LiBaYCd$_{3}$Sb$_{4}$ (P2$_{1}$/m, monoclinic), temperature: 600, bands: hse06 / Boltzmann transport at a constant relaxation time (r²SCAN's bands fitted to HSE06's, with spin-orbit coupling) / Seebeck coefficient without doping at 600 K: 9 μV/K
PbSn2GeTe4 (Cm), temperature: 600, bands: hse06 / Boltzmann transport at a constant relaxation time (r²SCAN's bands fitted to HSE06's, with spin-orbit coupling) / Seebeck coefficient without doping at 600 K: 50 μV/K